DFT results

| compound | case | functional | remark | result |
|---|---|---|---|---|
| rearranged m-HfO2(001) slab with HCl adsorbed on the bare surface at an areal density of 8.5 nm⁻² | reaction HCl(g) → HCl(surface, split or whole), lateral cell area of 1.05 nm² | rev-vdW-DF2//r2SCAN+rVV10 | not checked against measurements; a rebuilt layer, which a real surface needn't reach | average ΔE of reaction over the coverage range from zero to the present coverage -1.26 eV; average ΔE of reaction over the coverage range from 5.7 per nm² to the present coverage -0.75 eV |
| SiO2(0001) α-quartz slab, initially clean with siloxane termination, following replacement of oxygen by chlorine (0.7 O nm⁻², 2 Cl for each) | reaction O(surface) + 2 HCl(g) → 2 Cl(surface) + H2O(g), lateral cell area of 1.44 nm² | rev-vdW-DF2//r2SCAN+rVV10 | not checked against measurements | average ΔE of reaction over the coverage range from zero to the present coverage 0.26 eV |
| amorphous InGaZnO4 slab with 12.0 H adatoms per nm² on its originally bare surface | reaction H(g) → H(surface), lateral cell area of 1.16 nm² | rev-vdW-DF2//r2SCAN+rVV10 | not checked against measurements; a rebuilt layer, which a real surface needn't reach; one patch of a glass that a learned potential made | average ΔE of reaction over the coverage range from zero to the present coverage -2.80 eV |
| bare Cu(111) following oxygen adsorption, 6.1 × 10¹⁴ cm⁻² O added | reaction O(g) → O(surface), lateral cell area of 0.66 nm² | RPBE//r2SCAN+rVV10 | r2SCAN+rVV10 missed its lab check | average ΔE of reaction over the coverage range from zero to the present coverage -3.97 eV |
| bare Al(110) following oxygen adsorption, 2.2 × 10¹⁴ cm⁻² O added | reaction O(g) → O(surface), lateral cell area of 0.90 nm² | RPBE//r2SCAN+rVV10 | r2SCAN+rVV10 missed its lab check | average ΔE of reaction over the coverage range from zero to the present coverage -6.57 eV |
| hydroxylated monoclinic ZrO2(-111), with 4.5 bridging OH per nm², after replacing 3.0 OH per nm² by Cl | reaction OH(surface) + 1/2 Cl2(g) → Cl(surface) + 1/2 O2(g) + 1/2 H2(g), lateral cell area of 1.33 nm² | RPBE//r2SCAN+rVV10 | not checked against measurements | average ΔE of reaction over the coverage range from zero to the present coverage 1.07 eV |
| restructured amorphous Si3N4 surface bearing NH2 and NH following exchange of 2.6 NH2 per nm² for chlorine | reaction NH2(surface) + HCl(g) → Cl(surface) + NH3(g), lateral cell area of 1.16 nm² | RPBE//r2SCAN+rVV10 | not checked against measurements; its edge-sharing tetrahedra may be unusually reactive; one patch of a glass that a learned potential made | average ΔE of reaction over the coverage range from zero to the present coverage -0.45 eV; average ΔE of reaction over the coverage range from 1.7 per nm² to the present coverage -0.33 eV |
| mixed H/Cl-terminated Si(111), made from the one-H-per-top-Si-atom surface by replacing 0.9 H per nm² with Cl | reaction H(surface) + 1/2 Cl2(g) → Cl(surface) + 1/2 H2(g), lateral cell area of 1.15 nm² | RPBE//r2SCAN+rVV10 | r2SCAN+rVV10 missed its lab check on metals | average ΔE of reaction over the coverage range from zero to the present coverage -1.55 eV |
| fluorinated α-Al2O3(0001), with 15.3 bridging F per nm², after replacing 0.7 O per nm² by 2 F each | reaction O(surface) + F2(g) → 2 F(surface) + 1/2 O2(g), lateral cell area of 1.37 nm² | RPBE//r2SCAN+rVV10 | not checked against measurements; a rebuilt layer, which a real surface needn't reach | average ΔE of reaction over the coverage range from zero to the present coverage -3.28 eV |
| initially bare InP(110), after adsorbing 12.2 H per nm² | reaction 1/2 H2(g) → H(surface), 1.47 nm² cell | (RPA+rSE)@PBEsol//r2SCAN+rVV10 | r2SCAN+rVV10 missed its lab check on metals; a rebuilt layer, which a real surface needn't reach | average ΔE of reaction over the coverage range from zero to the present coverage 0.01 eV |
| rutile SnO2(110) pre-fluorinated to 4.7 terminal and 4.7 bridging F per nm², with 6.2 HF per nm² subsequently adsorbed | reaction HF(g) → HF(surface, split or whole), lateral cell area of 1.29 nm² | HSE06//r2SCAN+rVV10 | not checked against measurements; a rebuilt layer, which a real surface needn't reach; sensitive to the slab's thickness | average ΔE of reaction over the coverage range from zero to the present coverage -0.42 eV; average ΔE of reaction over the coverage range from 4.7 per nm² to the present coverage -0.44 eV |
| initially clean Ge(100)-p(2×2) with buckled dimers after adsorption of 1.6 Br atoms per nm² | reaction HBr(g) → Br(surface) + 1/2 H2(g), lateral cell area of 1.28 nm² | rev-vdW-DF2//r2SCAN+rVV10 | r2SCAN+rVV10 missed its lab check on metals | average ΔE of reaction over the coverage range from zero to the present coverage -1.34 eV |
| Ru(0001) surface with a (2×2) quarter-monolayer oxygen overlayer at hcp sites and 4.0 subsequently adsorbed fluorine atoms per nm² | reaction F(g) → F(surface), lateral cell area of 1.01 nm² | rev-vdW-DF2//r2SCAN+rVV10 | r2SCAN+rVV10 missed its lab check | average ΔE of reaction over the coverage range from zero to the present coverage -4.15 eV |
| initially bare RuAl(110), after adsorbing 12.0 O per nm² | reaction O(g) → O(surface), 1.00 nm² cell | RPBE//r2SCAN+rVV10 | r2SCAN+rVV10 missed its lab check; a rebuilt layer, which a real surface needn't reach; r2SCAN+rVV10's magnetism here may be an artefact; this coverage is unstable against its neighbours, or a lower structure was missed | average ΔE of reaction over the coverage range from zero to the present coverage -5.89 eV |
| Si0.5Ge0.5(100)-(2×1), with one H on each dimer atom, after adsorbing 1.6 O per nm² | reaction 1/2 O2(g) → O(surface), 1.23 nm² cell | rev-vdW-DF2//r2SCAN+rVV10 | r2SCAN+rVV10 missed its lab check on metals; a rebuilt layer, which a real surface needn't reach; one random arrangement of the alloy | average ΔE of reaction over the coverage range from zero to the present coverage -3.50 eV; average ΔE of reaction over the coverage range from 0.8 per nm² to the present coverage -3.54 eV |
| initially bare anatase TiO2(101), after replacing 2.6 O per nm² by S | reaction O(surface) + 1/2 S2(g) → S(surface) + 1/2 O2(g), lateral cell area of 1.16 nm² | RPBE//r2SCAN+rVV10 | not checked against measurements | average ΔE of reaction over the coverage range from zero to the present coverage 1.98 eV |